low quartz (SiO2), point defect Ir_Si / r2SCAN (remark: the spin is unsure) / unpaired electrons (charge +2): 1 / unpaired electrons (charge +1): 0.0 / unpaired electrons (charge 0): 3 / unpaired electrons (charge -1): 2 / unpaired electrons (charge -2): 1 / unpaired electrons (charge -4): 1
reaction Ti(N(CH3)2)CpN* → TiCpN* + N(CH3)2* on N/Ti-terminated TiN(100) / rev-vdW-DF2 (remark: this method missed its lab check) / activation barrier from the adsorbed reactant: 1.75 eV
gaseous Mo(CO)5(OH2) / PBE0-D3(BJ) / dipole moment: 5.75 D / HOMO energy: -6.41 eV / theoretical HOMO-LUMO gap: 4.09 eV / zero-point energy: 174.3 kJ/mol / standard entropy at 298 K: 513 J/(mol K) / harmonic wavenumber of the strongest infrared band: 2060 cm-1
MoSi2 in I4/mmm, C11b structure, in shear on (001) along [100], other stresses relaxed / r2SCAN / strain energy (at 28% shear strain): 570.4 meV/atom
two H at a single O vacancy site in amorphous In Ga Zn oxide with In, Ga and Zn in the atomic ratio 1:3:2 / HSE06 (remark: a learned potential made the glass; not checked against measurements; the RPA puts such levels lower in energy) / standard deviation over sites of the transition level (+2/0): 0.23 eV / standard deviation over sites of the transition level (+2/0, after any downhill hop at each charge): 0.34 eV
Si dangling bond (three O back bonds) near the interface of SiO2 with the polar faces of 4H-SiC, 4.6 Å into the amorphous SiO2 from interface 1, the Si face, (0001), of 4H-SiC against SiO2, total charge 0, reaction: Si• + HCl → Si-Cl + H / LC-ωPBE + transition-state theory with a kT/h prefactor (remark: one path at one site in one model; a higher saddle may be missing; not checked against measurements) / log10 of the zero-point-corrected forward rate per second (at 125 °C): 8.6 / log10 of the zero-point-corrected forward rate per second (at 400 °C): 10.6 / log10 of the zero-point-corrected reverse rate per second (at 125 °C): 3.2 / log10 of the zero-point-corrected reverse rate per second (at 400 °C): 7.4
an isolated pair of neutral Ga and Sb atoms, lowest electronic state found, relative to the separate atoms / scalar-relativistic LDA (remark: not checked against measurements) / interaction energy (0.7 Å apart): 744.9 eV / interaction energy (0.8 Å apart): 454.6 eV / interaction energy (0.9 Å apart): 275.9 eV / interaction energy (1 Å apart): 167.7 eV / interaction energy (1.1 Å apart): 103.3 eV / interaction energy (1.2 Å apart): 64.62 eV
monoclinic InGaZnO4 in P2/m, No. 10, V_O–N_O pair, Ga and Zn ordered in rows, charge 0, spin 1/2, on the O site with 2 Ga and 2 Zn at a mean 1.99 Å and the O site with 2 Ga and 2 Zn at a mean 2.03 Å, about C1 symmetry, nucleus: Zn with 4 O at 1.96 to 2.17 Å, 3.32 Å from the atom with the most spin / PBEsol on HSE06 geometries (remark: this charge is never the stable one) / quadrupole coupling eQVzz/h of ⁶⁷Zn: 35.4 MHz / net spin on the atom (in its Voronoi cell): 0.118 electrons
clean Ir(111) surface, Cl atom (bonded to Hf) of intact adsorbed HfCl4, θ = 0.98 nm⁻² / r²SCAN ΔSCF on r²SCAN+rVV10 geometries (remark: not checked against measurements) / initial-state part of the Cl 2p3/2 shift (relative to Cl bonded to Hf in gaseous HfCl4, after adding the adsorbate-free surface's work function): -0.49 eV
gas-phase DEA channel CHF2CH2 + e⁻ → CHF2⁻ + CH2, parent molecule: 2,2-difluoroethyl radical / PBE0-D3(BJ)//ωB97X-D3(BJ) (remark: not checked against measurements) / thermochemical threshold energy at 0 K: 3.83 eV
B2 RuGa in Pm-3m / RPBE + Boltzmann transport with electron-phonon scattering (remark: the same calculation in r2SCAN missed its lab check on Hall coefficients for a constant mean free path) / ordinary weak-field Hall coefficient at 295 K (negative if electron-like): 1.56 ×10⁻¹⁰ m³/C / phonon-limited Hall mobility at 295 K: 12 cm²/(V s)
BBr3 in the solid state, P63/m molecular crystal with 2 formula units in the primitive unit cell / r²SCAN+rVV10//rev-vdW-DF2 (remark: the same calculation in rev-vdW-DF2 missed its lab check on differences between like compounds; melting and decomposition are ignored; the crystal's vibrations may need more k-points) / log10 of the vapor pressure in Pa (-100 °C): -1.0 / log10 of the vapor pressure in Pa (-50 °C): 2.2 / log10 of the vapor pressure in Pa (0 °C): 4.2 / log10 of the vapor pressure in Pa (25 °C): 4.9 / sublimation temperature at a vapor pressure of 1 Torr: 222 K
initially bare AlN(10-10), after adsorbing 13.0 H per nm², 0.93 nm² cell / RPBE//r²SCAN+rVV10 / shift of the vacuum level from the unmodified surface (against the potential deep in the slab): 1.14 eV
anatase TiO2:La,Cl (1 La replacing Ti, 1 Cl replacing O, 8-formula-unit cell), lowest in energy of the arrangements tried, cell shape and volume relaxed / r²SCAN+rVV10 (remark: this method missed its lab check; the anatase cell is partly reconstructed; these methods wrongly put other TiO2 phases below rutile) / energy relative to the rutile phase: 93.9 meV per formula unit
bare W(110), F atom (bonded to 2 W of the surface) of reacted ClF3 (split into Cl (on W) and 3 × F (on W)), coverage 0.88 per nm² / r²SCAN ΔSCF on r²SCAN+rVV10 geometries (remark: its lab check passed, but had no case like this; other products may be lower) / core-level F 1s binding energy (from the Fermi level, calibrated to one measured line): 684.47 eV
amorphous Si3N4 with surface densities of 4.3 NH2 and 4.3 NH per nm², reaction N-H* + Ru(tmm)(CO)3 → N-Ru(CO)3(tmm·H)* (Ru(tmm)(CO)3 = tricarbonyl(trimethylenemethane)ruthenium) at a full inhibitor layer of benzoic acid (bound by PhCOOH + NH2* → C7H5O2* + NH3; 4.3 per nm²), supercell area 1.16 nm², p_gas = 10 Pa / transition-state theory on HSE06-D3(BJ)//r²SCAN+rVV10 (remark: not checked against measurements; from a constrained structure, not a true saddle; its edge-sharing tetrahedra may be unusually reactive; one patch of a glass that a learned potential made; the slab has a lower form; with estimated vibrations) / Arrhenius activation energy of the reaction from the adsorbed state (250 °C): 5.30 eV / log10 of the rate constant of the reaction from the adsorbed state in s⁻¹ (250 °C): -37.9 / log10 of the reaction probability per collision (250 °C): -51.3
wurtzite Al0.75Sc0.25N doped with Si (18.8% of cation sites), charge-compensated by cation vacancies (6.25% of cation sites), zero stress, single Al24Sc12Si9N48 SQS, monodomain state / LDA (remark: not checked against measurements) / piezoelectric constant e33: 3.06 C/m² / piezoelectric constant e31: -0.68 C/m² / piezoelectric constant e15: -0.22 C/m² / piezoelectric constant e31,f of a clamped film: -2.57 C/m²
freestanding Hf0.5Zr0.5O2 membrane with (001) faces and 6 cation layers, derived from the polar oIII polymorph (Pca2_1), polar axis c, Hf and Zr in alternate planes, in-plane lattice relaxed, with areas as cut, with 1 × (OH⁻ added on the positive face and H⁺ added on the negative face) per 26 Å² cell / r²SCAN+rVV10 (remark: not checked against measurements; sensitive to the arrangement of H; the k-mesh can miss a band edge) / ionisation energy (polarization's positive face): 6.48 eV / ionisation energy (polarization's negative face): 6.29 eV / electron affinity (polarization's positive face): 2.62 eV / electron affinity (polarization's negative face): 2.43 eV / theoretical band gap (counting any surface states): 3.86 eV
amorphous Al2O3 with 7.2 OH per nm², reaction O-H* + HfCl4 → O-HfCl3* + HCl at a full inhibitor layer of butylphosphonic acid (bound by BuPO3H2 + OH* → PC4H10O3* + H2O; 5.4 per nm²), less one molecule per cell,, 1.11 nm² cell, gas at 10 Pa / transition-state theory on ωB97M-V//r²SCAN+rVV10 (remark: not checked against measurements; from a constrained structure, not a true saddle; one patch of a glass that a learned potential made; the products lie above the transition state; the reference layer relaxed to a lower form; the slab has a lower form; the top may be a constrained point on the way into the layer; with estimated vibrations) / log10 of the net rate per site in s⁻¹, ignoring competing reactions (150 °C): 1.8 / log10 of the net rate per site in s⁻¹, ignoring competing reactions (250 °C): 1.4 / log10 of the net rate per site in s⁻¹, ignoring competing reactions (350 °C): 1.1
ferroelectric orthorhombic HfO2, diffusion of interstitial H, path: the lowest for long-range travel along one line, charge -1 / PBEsol (remark: not checked against measurements) / migration barrier: 0.77 eV / migration volume (positive if pressure raises the barrier): -2.1 Å³ / slope of the migration barrier with tensile biaxial strain in the (001) plane: 102 meV/% / slope of the migration barrier with tensile strain under uniaxial stress along [100]: -11 meV/%
amorphous oxide with a metal composition of In:Ga:Zn = 2:1:3, O atom (bonded to 1 In and 3 Zn; 2.92 Å from the defect) at an O vacancy holding two H (charge +2; as one H on metal and a hydroxyl; the missing O was bonded to 1 In and 2 Zn; nearest metals Zn at 1.9 Å, In at 2.2 Å, Zn at 2.4 Å, In at 3.1 Å and Zn at 3.6 Å) / LAK on r²SCAN geometries (remark: such values missed their lab check; a learned potential made the glass) / quadrupole coupling C_Q of ¹⁷O: 1.59 MHz
amorphous Ga2O3 (a-Ga2O3), O atom (bonded to 3 Ga; 2.76 Å from the defect) at an O vacancy holding two H (charge +2; as one H on metal and a hydroxyl; the missing O was bonded to 4 Ga; nearest metals Ga at 1.8 Å, Ga at 2.1 Å, Ga at 2.2 Å, Ga at 2.4 Å and Ga at 3.3 Å) / LAK on r²SCAN geometries (remark: such values missed their lab check; a learned potential made the glass) / quadrupole coupling C_Q of ¹⁷O: 6.41 MHz
gas-phase dissociation WO2(OiPr)2 → WO2(OiPr) + OiPr / ωB97M-V//ωB97X-D3(BJ) (remark: not checked against measurements) / bond dissociation energy at 0 K: 4.72 eV
clean Ru(0001) surface, surface Ru atom (bonded to H and 9 Ru, and to P of the adsorbate; 0.1 Å above the adsorbate-free surface's top heavy atom; one of 3 alike) beside reacted PH3 (split into P (on Ru) and 3 × H (on Ru)), θ = 0.99 nm⁻² / PBEsol ΔSCF on r²SCAN+rVV10 geometries (remark: its lab check passed, but had no case like this; other products may be lower) / core-level Ru 3d5/2 binding energy (from the Fermi level, calibrated to one measured line): 279.74 eV / core-level Ru 3d5/2 binding-energy shift (relative to the substrate's own line): -0.25 eV